When Sc₂RuAg(331) (Fm3̄m, No. 225) is calculated with r2SCAN+rVV10, the surface energy is 1.77 J/m².
When Fe5Ga2Si (I4/mmm) (pair: Ga Si) is calculated with PET-OMATPES, in a cluster expansion on structures that the potential relaxed and DFT didn't (remark: or higher), the temperature of full disorder by a learned potential's cluster expansion is 4000 K.
When TlCu3S2 (C2/m) is calculated with r2SCAN+rVV10, the volume is 17.5 Å³ per atom.
When Sr₁₆HfGe₇O₃₂ (P1, No. 1) (non-spin-polarized) is calculated with r2SCANh, the calculated band gap is 5.24 eV.
We ran r2SCAN+rVV10 on Li₂SrSnTe₄ (I4̄2m, No. 121) and found that its bulk modulus is 28 GPa.
When a dilute Sb solute in HfZr₃N₂ (P3̄m1, No. 164) is calculated with r2SCAN, the heat of solution of Sb is 1.11 eV, the heat of solution of Sb at saturation is 3.04 eV and the change of volume by one atom of Sb is 6.9 Å³.
We ran r2SCAN on a neutral O vacancy in La2MgPtO6 (P21/c) (O-rich) and found that its formation energy is 3.35 eV.
We ran r2SCAN on ZrGeO₄(001) (I4₁/a, No. 88) and found that its adsorption energy of whole H2 in r2SCAN is -0.08 eV.
When Na3BrCl2 (P-3m1) is calculated with r2SCAN, the shear modulus is 16 GPa and the Young's modulus is 39 GPa.
When Ho₂NiAs₂ (P6₃/mmc, No. 194) is calculated with RPBE (remark: +0.92 eV on another face), the adsorption energy of OOH by RPBE is 2.12 eV.
When CaV₃O₈ (C2/m, No. 12) is calculated with HSE06, the calculated least direct gap is 2.65 eV, the density is 3.31 g/cm³ and the energy above competing phases is 18 meV/atom.
When NaCd₄As₃(0001) (R3̄m, No. 166) is calculated with the study of adsorption in HSE06 (starting from r2SCAN's structures), the adsorption energy of CO by HSE06 is -0.13 eV.